Within DFT (LDA), GaN (wurtzite), Zn content 16.7% and Ta content 8.33% of cation sites (zero pressure, one Ga₃₆Zn₈Ta₄N₄₈ SQS, single-domain state) (remark: not checked against measurements) is found to have an elastic constant C11 of 323 GPa, an elastic constant C12 of 138 GPa, an elastic constant C13 of 109 GPa, an elastic constant C33 of 347 GPa and an elastic constant C44 of 81 GPa.
Within r2SCAN+rVV10, Al₀.₇₅Sc₀.₂₅N (wurtzite), Zr content 6.25% of cation sites, compensating cation vacancies 2.08% of cation sites ((0001) thin film under -1% biaxial strain, one quasirandom Al₃₂Sc₁₂Zr₃N₄₈ supercell, monodomain state) (remark: not checked against measurements) is found to have an elastic constant C11 of 311 GPa, an elastic constant C12 of 162 GPa, an elastic constant C13 of 128 GPa, an elastic constant C33 of 233 GPa and an elastic constant C44 of 99 GPa.
Within DFT-HSE06, charge-compensated Y/Ce co-doped polar orthorhombic ZrO₂ (Pca2_1) with Y on 6.25% and Ce on 3.12% of cation sites and vacancies on 1.56% of O sites (zero stress, single Zr₂₉Y₂CeO₆₃ SQS, single domain, axis 1 ∥ long axis, axis 3 ∥ P (fluorite reference)) (remark: not checked against measurements) is found to have an elastic constant C11 of 330 GPa, an elastic constant C22 of 387 GPa, an elastic constant C33 of 386 GPa, an elastic constant C23 of 128 GPa, an elastic constant C13 of 103 GPa and an elastic constant C12 of 130 GPa.
Within DFT-PBEsol, AlN (wurtzite), Zn content 6.25% and W content 2.08% of cation sites (zero pressure, one Al₄₄Zn₃WN₄₈ SQS, single-domain state) (remark: not checked against measurements) is found to have an elastic constant C11 of 360 GPa, an elastic constant C12 of 135 GPa, an elastic constant C13 of 107 GPa, an elastic constant C33 of 322 GPa and an elastic constant C44 of 103 GPa.
Within DFT-PBEsol, the polar Pca2₁ phase of ZrO₂ with 3.12 cat.% Sc and F on 1.56% of anion sites (zero stress, single Zr₃₁ScO₆₃F SQS, single domain, axis 1 ∥ long axis, axis 3 ∥ P (fluorite reference)) (remark: not checked against measurements) is found to have an elastic constant C11 of 363 GPa, an elastic constant C22 of 372 GPa, an elastic constant C33 of 363 GPa, an elastic constant C23 of 125 GPa, an elastic constant C13 of 110 GPa and an elastic constant C12 of 144 GPa.
Within DFT-r2SCAN, AlN (wurtzite), In content 8.33% and Lu content 8.33% of cation sites (zero pressure, one Al₄₀In₄Lu₄N₄₈ SQS, single-domain state) (remark: not checked against measurements) is found to have an elastic constant C11 of 348 GPa, an elastic constant C12 of 136 GPa, an elastic constant C13 of 111 GPa, an elastic constant C33 of 328 GPa and an elastic constant C44 of 103 GPa.
Within DFT-PBEsol, charge-compensated Y/Sc co-doped polar orthorhombic HfO₂ (Pca2_1) with Y on 6.25% and Sc on 6.25% of cation sites and vacancies on 3.12% of O sites (zero stress, single Hf₂₈Y₂Sc₂O₆₂ SQS, single domain, axis 1 ∥ long axis, axis 3 ∥ P (fluorite reference)) (remark: not checked against measurements) is found to have an elastic constant C11 of 360 GPa, an elastic constant C22 of 369 GPa, an elastic constant C33 of 377 GPa, an elastic constant C23 of 128 GPa, an elastic constant C13 of 119 GPa and an elastic constant C12 of 145 GPa.
Within r2SCAN+rVV10, GaN (wurtzite), Be content 4.17% and Ti content 4.17% of cation sites (zero pressure, one Ga₄₄Be₂Ti₂N₄₈ SQS, single-domain state) (remark: not checked against measurements) is found to have an elastic constant C11 of 356 GPa, an elastic constant C12 of 136 GPa, an elastic constant C13 of 102 GPa, an elastic constant C33 of 389 GPa and an elastic constant C44 of 95 GPa.
wurtzite BeO containing 41.7 at.% zinc relative to total cations (zero pressure, one Be₂₈Zn₂₀O₄₈ SQS, single-domain state) was studied in DFT (LDA) (remark: not checked against measurements), where its elastic constant C11 equals 305 GPa, its elastic constant C12 equals 136 GPa, its elastic constant C13 equals 122 GPa, its elastic constant C33 equals 348 GPa and its elastic constant C44 equals 78 GPa.
Within r2SCAN+rVV10, polar orthorhombic (Pca21) HfO₂ with Er on 6.25% of the cation sites and compensating vacancies on 1.56% of the O sites ((111)-oriented film, ε = +2% (biaxial), one Hf₃₀Er₂O₆₃ special quasirandom structure, monodomain, x1 along the long cell axis, x3 along P referenced to fluorite) (remark: not checked against measurements) is found to have an elastic constant C11 of 309 GPa, an elastic constant C22 of 379 GPa, an elastic constant C33 of 379 GPa, an elastic constant C23 of 114 GPa, an elastic constant C13 of 82 GPa and an elastic constant C12 of 111 GPa.
Within DFT-r2SCAN, AlN:As (wurtzite, 4.17% of anion sites substituted) (Al₄₈N₄₆As₂ periodic cell, no epitaxial constraint, relaxed lattice, free of domain walls) (remark: not checked against measurements) is found to have an elastic constant C11 of 382 GPa, an elastic constant C12 of 134 GPa, an elastic constant C13 of 97 GPa, an elastic constant C33 of 375 GPa and an elastic constant C44 of 115 GPa.
Within DFT-HSE06, polar orthorhombic (Pca21) HfO2 with Ca on 6.25% of the cation sites and Mo on 6.25% of the cation sites (stress-free, one quasi-random Hf28Ca2Mo2O64 cell, single domain, axis 1 the long one and 3 along the polarization as counted from fluorite) (remark: not checked against measurements) is found to have an elastic constant C11 of 269 GPa, an elastic constant C22 of 370 GPa, an elastic constant C33 of 376 GPa, an elastic constant C23 of 113 GPa, an elastic constant C13 of 70 GPa and an elastic constant C12 of 94 GPa.